{"compound": "CaSr2I6", "space_group": "C2/m, No. 12", "method": "HSE06 hybrid DFT", "theoretical smallest direct gap [eV]": 4.72, "theoretical fundamental gap including spin–orbit effects [eV]": 4.26, "theoretical direct band gap with SOC [eV]": 4.45}